First-principles data

Task: estimate the GGA-PBE result for GdMgPd₂ in Fm3̄m, cubic.
Answer: crystal density 8.29 g/cm³, formation energy with respect to competing phases 41 meV per atom, cohesive energy E_c 3.91 eV per atom and N(E_F) 0.51 per eV per atom

Task: estimate the HSE result for TlCr₂SbO₆ in R3̄, rhombohedral.
Answer: calculated band gap 4.39 eV

Task: estimate the r²SCAN result for PON (phosphorus oxynitride) in R32, rhombohedral.
Answer: volume 14.1 Å3/atom

Task: estimate the r2SCANh result for AgCoSeCl in I2₁2₁2₁, orthorhombic.
Answer: calculated band gap 2.34 eV

Q: What does r²SCAN give for Ce₂In in P6₃/mmc, hexagonal?
A: The enthalpy of formation is -0.41 eV per atom.

Task: estimate the r²SCAN result for LuHfNbO₆ in P312, trigonal.
Answer: enthalpy of formation -3.45 eV per atom

Task: estimate the r²SCAN result for NaEuPO₄ in P3̄m1, trigonal.
Answer: enthalpy of formation -2.77 eV per atom

Task: estimate the r2SCAN+rVV10 result for BeHCl in Cmc2₁, orthorhombic.
Answer: crystal density 1.78 g/cm³, formation energy with respect to competing phases 0 meV per atom and cohesive energy E_c 3.41 eV per atom

Task: estimate the LDA result for Cu₂MgO₄ in P1̄, triclinic.
Answer: crystal density 4.78 g/cm³ and N(E_F) 0.17 per eV per atom

Task: estimate the r²SCAN result for RbHoO₂ in R3̄m, rhombohedral.
Answer: enthalpy of formation -2.99 eV per atom

Task: estimate the r2SCAN+rVV10 result for KAuO in Cmcm, orthorhombic.
Answer: crystal density 6.78 g/cm³ and cohesive energy E_c 3.40 eV per atom

Q: What does r²SCAN give for YZrSb in I4/mmm, tetragonal?
A: The maximum local moment m_max is 0.10 Bohr magnetons, the magnetization is 0.06 T, the spin polarization ratio at the Fermi energy (absolute value) is 26 % and the energy by which FM order is favored over the best competing order is 1 meV per magnetic atom.

Task: estimate the r²SCAN result for BaHgTl in P6₃/mmc, hexagonal.
Answer: enthalpy of formation -0.55 eV per atom

Q: What does r²SCAN give for EuIrSb in I4₁md, tetragonal?
A: The maximum local moment m_max is 6.77 Bohr magnetons, the magnetization is 0.00 T, the spin polarization ratio at the Fermi energy (absolute value) is 0.0 % and the energy by which FM order is favored over the best competing order is -2 meV per magnetic atom.

Q: What does GGA-PBE give for CsLiF₂ in Fd3̄m, cubic?
A: The calculated direct band gap is 5.63 eV.

Q: What does r²SCAN give for Ti₈Nb in P6̄2m, hexagonal?
A: The crystal density is 5.12 g/cm³ and the cohesive energy E_c is 4.86 eV per atom.

Q: What does r²SCAN give for Na2Cu2Si2O7 in C2?
A: The calculated band gap is 1.22 eV.

Task: estimate the r2SCAN+rVV10 result for Ag₂SnBr₂F₄ in I4/mmm, tetragonal.
Answer: volume 20.3 Å3/atom

Q: What does r2SCAN+U give for Fe2V3O8 in Cm?
A: The calculated direct band gap is 0.47 eV.

Task: estimate the r2SCAN+D4 result for P₃N₃Cl₃F₃ in Cmc2₁, orthorhombic.
Answer: calculated direct band gap 6.03 eV

Task: estimate the r²SCAN result for MnAlGe in I4/mmm.
Answer: net spin moment 0.00 μ_B/atom
Experimentally, MnAlGe (Cu2Sb type, P4/nmm) has a saturation moment per atom of 0.567 μB.

Task: estimate the r2SCAN+rVV10 result for Cs₂LiYF₆ in Fm3̄m, cubic (element: F).
Answer: V_zz(F) 2.17 10²¹ V/m² and EFG asymmetry parameter η at F 0.00

Task: estimate the HSE result for matlockite-type barium chloride fluoride in P4/nmm, tetragonal.
Answer: calculated band gap 6.84 eV

Q: What does r2SCAN+rVV10 give for HgIn2Se4 in I-4?
A: The bulk modulus B_0 is 34 GPa.

Task: estimate the GGA-PBE result for Ta₅ReOs₄ in R3̄m, rhombohedral (spin polarization neglected).
Answer: crystal density 18.92 g/cm³, cohesive energy E_c 8.47 eV per atom and N(E_F) 0.84 per eV per atom

Task: estimate the r2SCAN+U result for Rb2MnBr6 in P-3m1.
Answer: crystal density 3.97 g/cm³ and formation energy with respect to competing phases 76 meV per atom

Q: What does r2SCAN+U+rVV10 give for Rb₃Fe₂Br₂Cl₇ in C2/m, monoclinic?
A: The volume is 26.8 Å3/atom.

Task: estimate the r²SCAN result for AcSCl in Pca2₁, orthorhombic.
Answer: enthalpy of formation -2.69 eV per atom

Q: What does HSE give for LuMgV₂O₆ in P1, triclinic?
A: The net spin moment is 0.30 μ_B/atom.

Q: What does r2SCAN+U give for CsCoO(BO₃) in P1, triclinic?
A: The crystal density is 3.59 g/cm³ and the formation energy with respect to competing phases is 163 meV per atom.

Q: What does r²SCAN give for Al₃B₂P₄O₁₆(PO₄) in C2, monoclinic?
A: The volume is 12.8 Å3/atom.

Task: estimate the r2SCAN+rVV10 result for ThI₂F₂ in I4̄2d, tetragonal.
Answer: enthalpy of formation -2.84 eV per atom